Calculated properties

diamond (C), substitutional beryllium atom next to a substitutional oxygen atom, charge state +1, total spin 1/2, point group approx. Cs by DD-PBE0 on HSE06 geometries -> combined contribution of all beryllium atoms to the net spin magnetisation 0.11 electrons, combined contribution of all carbon atoms to the net spin magnetisation 0.88 electrons, combined contribution of all oxygen atoms to the net spin magnetisation 0.01 electrons
amorphous In-Ga-Zn-O (In:Ga:Zn = 2:1:1), O atom (bonded to 3 In and 1 Ga; 2.53 Å from the defect) at interstitial H (charge -1; as H on metal; nearest metals Ga at 1.6 Å, In at 2.6 Å, Ga at 2.7 Å, Zn at 2.7 Å and Ga at 2.8 Å) by r²SCAN (remark: such values missed their lab check; a learned potential made the glass; usually not the lowest form at this charge) -> ¹⁷O NMR quadrupolar coupling parameter C_Q 4.01 MHz, asymmetry parameter of the nuclear quadrupole interaction 0.85
dissociation of adsorbed cyclo[CH₂CH₂CH₂CH₂CHCH] into cyclo[CH₂CH₂CH₂CHCHCH]* and H* on Pt(111) by RPBE//rev-vdW-DF2 (remark: not checked against measurements) -> Δ_rE for separately adsorbed species 0.07 eV
3C-GaP, chromium in an interstitial position, in the energetically most favorable arrangement on its migration route by PBEsol (remark: not checked against measurements) -> relaxation volume in charge state +1 with the Fermi level at the valence band maximum 10.5 Å3, relaxation volume for q = +1, E_F at the CBM 7.1 Å3
Mo_Mg-doped MgZnO₂ (Pmc21) at 6.25% site fraction, 1.3×10²¹ Mo/cm³, ordered alloy, periodic array of neutral dopants, at the undoped r2SCAN lattice, site symmetry 1, no spin-orbit coupling by LAK on r²SCAN geometries (remark: not checked against measurements; another form is close in energy, and other methods may prefer it) -> percentage contribution of molybdenum to the conduction band minimum (CBM) 23 %, energy of the minority-spin conduction band edge relative to the majority-spin edge -0.107 eV
homogeneous gas reaction in which VCl₄ and Al(C₂H₅)₃ swap ligands to yield V(C₂H₅)Cl₃ and Al(C₂H₅)₂Cl by r²SCAN-D4//ωB97X-D3(BJ) (remark: not checked against measurements; part of the path wasn't followed, so the barrier may be higher) -> transition-state enthalpy at 298 K (relative to the separated reactants, doublet path) -24.2 kJ/mol
the reaction 3 WOF4(g) + 3/2 (CH3)2NNH2(g) → W(s) + 2 WF6(g) + 3 CO(g) + 6 H2(g) + 3/2 N2(g) by ωB97M-V with measured sublimation enthalpies (remark: this method missed its lab check) -> heat of reaction at 298 K (ΔH) 3.41 eV
amorphous In-Ga-Zn-O (In:Ga:Zn = 2:3:1), O atom (bonded to 1 In and 2 Ga; to 2 In and 1 Ga without the defect; 2.90 Å from the defect) at an O vacancy holding one H (charge -1; as H on metal; the missing O was bonded to 3 In; nearest metals In at 1.8 Å, In at 2.3 Å, In at 2.5 Å, Zn at 2.9 Å and Ga at 3.0 Å) by HSE06 on r²SCAN geometries (remark: such values missed their lab check; a learned potential made the glass; metals trap two of the electrons, and in HSE06 such forms are almost never as stable as charge +1) -> ¹⁷O NMR quadrupolar coupling parameter C_Q 5.71 MHz
SrF₂ surface with (111) orientation, reaction Sr* + 2 F* + HNMe2(g) → Sr vacancy + SrF(NMe2)(g) + HF(g) at a top Sr atom (originally bonded to 7 F), surface area of 1.29 nm² per cell by rev-vdW-DF2//r²SCAN+rVV10 (remark: r2SCAN+rVV10 missed its lab check on which materials etch) -> overall reaction energy, normalized per atom removed 7.86 eV
cubic MgZn₇Se₈ [F4̄3m, #216], lithium incorporated on the zinc sublattice, ordered alloy, 4b site with 4 Se nearest neighbors at an average distance of 2.47 Å, chemical potentials set to those of the pure elements by rev-vdW-DF2 with HSE06 band edges (remark: not checked against measurements) -> formation energy with the Fermi level at midgap -0.43 eV, q minimizing the formation energy E_f(q) at E_F = E_g/2 above the VBM -1 e
reaction C6H6* → cyclo[CCHCHCHCHCH]* + H* on Si-terminated Mo3Si(110) precovered with 17.7 Si per nm², in-plane cell area 1.35 nm² by rev-vdW-DF2 (remark: this method missed its lab check on clean surfaces' barriers; the surface itself rearranges; the layer rearranges into a lower form than its reference; the search may have missed a lower arrangement of the layer) -> reverse activation energy relative to the separately adsorbed products 1.19 eV
aminated monoclinic HfO2(001), with 3.8 bridging NH2 and 3.8 bridging OH per nm², band of the O-H stretch of hydrogen-bonded OH bonded to two Hf (one mode per cell) at the reacting site after the step N-H* + SiMe3(NMe2) → N-SiMe3* + HNMe2, 1.1 nm² cell by PBEsol (remark: the product may have lower forms) -> bond length averaged over the stretching bonds 1.025 Å
bare (0001)-oriented Ru, band of the antisymmetric deformation of CH3 bonded to Ru and Si (mixed with the antisymmetric deformation of CH3 bonded to Si; the higher in wavenumber of 2 such; 2 modes per cell) at the reacting site after the step SiHMe3 → SiMe3* + H*, in-plane cell area of 1.0 nm² by r²SCAN+rVV10 (remark: such values missed their lab check in r2SCAN+rVV10; the product may have lower forms) -> lowest harmonic normal-mode frequency within the band 1421 1/cm, harmonic wavenumber of the highest mode in the band 1436 1/cm
bixbyite In₂O₃ [Ia3̄, #206], arsenic incorporated on the oxygen sublattice, +2 charge state, S = 1/2, symmetry close to C1 by HSE06 (remark: this charge is never the stable one) -> combined contribution of all arsenic atoms to the net spin magnetisation 0.60 electrons, combined contribution of all indium atoms to the net spin magnetisation 0.08 electrons, combined contribution of all oxygen atoms to the net spin magnetisation 0.32 electrons
w-AlN, carbon incorporated on the aluminum sublattice, spin state with total moment 1 μB for defect charge +2 and 0 μB for defect charge +1 by HISS -> mass-weighted atomic displacement between the relaxed +2 and +1 charge states 3.87 amu^½ Å, maximum ionic displacement between the +2 and +1 charge states 0.65 Å
Ia-3 phase of In₂O₃ with phosphorus incorporated at 3.12% of its indium sites (9.5×10²⁰ dopants per cm³), uncharged dopants in a regular array, each next to 6 oxygen atoms, r2SCAN lattice as before doping, point symmetry 2 at the dopant, SOC ignored by TASK on r²SCAN geometries (remark: the same calculation in HSE06 missed its lab check) -> BM shift (undoped host, RBA, same electron density n) 1.623 eV, m*_e,opt of the undoped host in the RBA at matched carrier density 0.461 m_e, unscreened plasma energy of the undoped host in the rigid-band approximation at the same electron concentration 2.39 eV
α-cristobalite SiO2(101) with 4.9 NH2 per nm², etch step (*O)SiF3 + HF(g) + H2O(g) → *OH + H2O(g) + SiF4(g) (HF breaking the last Si-O back bond, with H2O as the proton's relay; once the site has reacted with 2 HF), 1.63 nm² cell by rev-vdW-DF2//r²SCAN+rVV10 (remark: r2SCAN+rVV10 missed its lab check on barriers; a higher saddle may lie on the way; a lower path may exist; the saddle covers only a later part of the step; the saddle covers only part of the step; the surface is metastable, as it has a lower form) -> reverse barrier from the adsorbed products 0.33 eV
HCOOH on Cl-precovered Ir(111) (7.8 Cl/nm²), in-plane cell area 1.03 nm² by r²SCAN+rVV10//rev-vdW-DF2 (remark: the same calculation in rev-vdW-DF2 missed its lab check on clean surfaces; the search may have missed a lower arrangement of the layer) -> adsorption energy (negative values indicate binding) -0.35 eV
SiMe3(NMe2) adsorbed on fluorinated rutile SnO2(110), with 4.7 terminal F and 4.7 bridging F per nm², non-dissociative adsorption, θ = 0.78 nm⁻² by r²SCAN+rVV10 (remark: not checked against measurements; the gap nearly closes, so it's sensitive to the cell and method; depends on the slab's thickness; at best metastable, as a reacted form is lower in r2SCAN+rVV10) -> E_ads (negative for stable adsorption) -1.31 eV
O vacancy with added NH near the a-Al₂O₃/a-InGaZnO₄ interface, 1.5 angstroms inside the InGaZnO₄ (amorphous) from interface 1 by HSE06 (remark: one site in one model; a nearby site is lower; a lower state of another sort isn't counted; a lower structure may be missing; the passivant doesn't stay bonded at the defect; includes a wider rearrangement of the stack; an unsure charge correction; not checked against measurements) -> passivation reaction energy, atom exchange with N₂ and H₂ molecules, negative for an exothermic reaction, with the Fermi level at mid-gap of amorphous InGaZnO₄ -1.36 eV, passivation reaction energy ΔE (reactant NH₃, product H₂, negative if exothermic), E_F at amorphous InGaZnO₄ midgap -0.25 eV
amorphous InGaZnO₄ with a low mass density of 5.53 g cm⁻³, O atom (neighbours Zn at 1.88 Å (which has 4 O), In at 2.07 Å (4 O), In at 2.18 Å (5 O); 3.01 Å from the defect) at an O vacancy with one H 2.6 Å away (charge 0; as H on metal; the missing O was bonded to 4 In; the metals nearest to the vacant site are In at 2.1 Å, In at 2.2 Å, In at 2.6 Å, In at 2.7 Å and Ga at 3.6 Å) by LAK on r²SCAN geometries (remark: a learned potential made the glass; this form is never the stable one in HSE06) -> local s spin magnetization inside the PAW sphere 0.003 electrons, p-orbital spin population in the atom's PAW sphere 0.057 electrons
gaseous TeCl(SH), name: chloro(sulfanyl)tellurium by binary-encounter-Bethe (BEB) theory on G0W0 levels//ωB97X-D3(BJ) (remark: not checked against measurements) -> total electron impact ionisation cross-section at 70 eV 13.1 Å², total electron impact ionisation cross-section at 100 eV 12.1 Å², total electron impact ionisation cross-section at 200 eV 8.89 Å², total electron impact ionisation cross-section at 500 eV 4.91 Å², total electron impact ionisation cross-section at 1000 eV 2.90 Å²
amorphous In-Ga-Zn-O (In:Ga:Zn = 1:3:2), O atom (bonded to 3 Ga; 1.54 Å from the defect) at an O vacancy (charge +2; the missing O was bonded to 2 Ga; nearest metals Ga at 1.6 Å, Ga at 2.7 Å, Zn at 2.8 Å, Ga at 3.1 Å and In at 3.5 Å) by r²SCAN (remark: not checked against measurements; a learned potential made the glass; includes a lasting rearrangement of the glass; without the cell's charged background, about 0.2 eV higher per unit of positive charge; with the core hole its sign may differ) -> initial-state ΔBE(O 1s) vs. the O mean in the defect-free film 0.82 eV, initial-state ΔBE(O 1s) vs. the same atom without the defect 0.28 eV
cubic InAl₃P₄ [P4̄3m, #215], calcium incorporated on the indium sublattice, chemically ordered alloy by HSE06 (remark: a lower state may be missing; a further charge may be stable; not checked against measurements) -> lowest stable charge state -1 e
the aqueous cleavage of the Ge-O bond of Ge(GeH3)2(OH)-OGeH3 (a cluster model of germanium's native oxide) by HCl, 3 further explicit waters, etchant at 1 mol/L, its parts already together, associative path by ωB97M-V/C-PCM//B3LYP-D4 (remark: this method missed its lab check) -> free energy of activation ΔG_act (25 °C, max. rise from reactants or any prior minimum) 11.7 kJ mol⁻¹, log10 of the Eyring rate constant per bond (s⁻¹) at 25 °C and 1 M preassociated etchant 10.8
sapphire (Al₂O₃), calcium incorporated on the aluminum sublattice next to copper in an interstitial position, charge +2, spin 1, about C1 symmetry, nucleus: O with 1 Cu at 1.87 Å, 3 Al at 1.88 to 2.10 Å and 1 Ca at 2.33 Å, 1.87 Å from the atom with the most spin by r²SCAN on HSE06 geometries -> ¹⁷O quadrupolar coupling constant C_Q -3.81 MHz, net unpaired spin inside the atomic Voronoi polyhedron 0.193 electrons
product complex of the gas-phase ligand exchange Al(CH3CH(CH3)O)(CH3)2 + GeH4 → AlH(CH3)2 + GeH3OCH(CH3)2, S = 0 by ωB97X-D3(BJ) -> entropy minus the summed entropies of the isolated reactants, all at 1 bar and 298 K -176.7 J/(mol K), sum of Hirshfeld charges on the atoms of the first reactant -0.07 e
wurtzite BeO [P6₃mc, #186], boron incorporated on the beryllium sublattice next to boron incorporated on the beryllium sublattice, charge -2, C1 symmetry, local vibrational mode: the highest of 2, shared by the defect's B and B by PBEsol at r²SCAN's lattice (remark: its lab check passed, but had no case like this) -> ω_harm 1382 1/cm
amorphous In-Ga-Zn-O (In:Ga:Zn = 1:4:1), Ga atom (neighbours O at 1.79, 1.83 and 1.83 Å; H at 1.76 Å; nearest metal Ga at 3.16 Å; 1.76 Å from the defect) at an O vacancy holding one H (charge +1; as H on metal; the missing O was bonded to 3 Ga; nearest metals Ga at 1.8 Å, Ga at 2.0 Å, Ga at 2.5 Å, Ga at 3.4 Å and In at 3.6 Å) by HSE06 on r²SCAN geometries (remark: such values missed their lab check; a learned potential made the glass) -> ⁷¹Ga C_Q 24.0 MHz, asymmetry parameter of the nuclear quadrupole interaction 0.40
cubic Ag [Fm3̄m, #225], free-standing wire, 2.29 nm across and running along [110],, 69 atoms/cell by r²SCAN -> fractional coordination loss 1 − ⟨Z⟩/Z_bulk of the ideal cut (neighbors within 3.48 Å) 11 %, undercoordinated atom fraction (as cut, before relaxation) 38 %
Ru_i in amorphous Y₂Si₂O₇, q = +3, midgap Fermi level, mean over the most stable site in each supercell by PBEsol on r²SCAN geometries (remark: not checked against measurements; a learned potential made the glass) -> dissolution energy with respect to a free Ru atom -3.45 eV
bare Mo(110), band of the C-H stretch of CH3 bonded to C (one mode per cell) at the reacting site after the step Pt(MeCp)Me3 → Pt(MeCp)Me2* + Me*, 1.1 nm² cell by rev-vdW-DF2 (remark: not checked against measurements; other bonds also changed, which the equation doesn't show; the product may have lower forms) -> infrared intensity per cell for polarization perpendicular to the surface 1.2 km/mol